Computed values

interstitial H near the Si₀.₅Ge₀.₅/Si(001) interface, with the Si₀.₅Ge₀.₅ pseudomorphic, 1.4 Å into the Si from interface 1, bonded to 2 Si at charge +1, bonded to 1 Si at charge -1 by HSE06 hybrid DFT (remark: one site in one model; a metastable level; this method missed its lab check) -> position of the vertical 0 → +1 level above the top of the valence band of Si₀.₅Ge₀.₅ 0.41 eV, Franck-Condon relaxation energy in charge state +1 after the vertical transition from 0 0.05 eV, 1D configuration coordinate offset ΔQ, charge states +1/0 0.9 amu^½ Å
Si₀.₅Ge₀.₅(001)/SiO₂ interface with Si₀.₅Ge₀.₅ pseudomorphically strained to Si, Si dangling bond (backed by two Si and one Ge, a centre of the Pb family) near the interface, 0.9 Å into the Si0.5Ge0.5 from interface 1 by HSE06 hybrid DFT (remark: one site in one model; one charge is only metastable; this method failed its lab check on Si and SiC) -> position of the vertical +1 → 0 level above the top of the valence band of Si₀.₅Ge₀.₅ -0.11 eV, Franck-Condon relaxation energy in charge state 0 after the vertical transition from +1 0.26 eV, 1D configuration coordinate offset ΔQ, charge states +1/0 2.4 amu^½ Å